SiI_ads → I_ads + Si_ads on Si-precovered Mo(110), with 16.9 × 10^14 Si atoms/cm² already on the surface, periodic surface cell of 1.12 square nanometres
functional: r2SCAN+rVV10//rev-vdW-DF2
remark: the same calculation in rev-vdW-DF2 missed its lab check on clean surfaces' barriers; the barrier may be too high, as the path starts above the reactants' lowest state; the saddle has no imaginary mode on a rigid slab; the clean surface's value is doubtful
energy of the transition state less that on the clean surface, both relative to the gas: 1.89 eV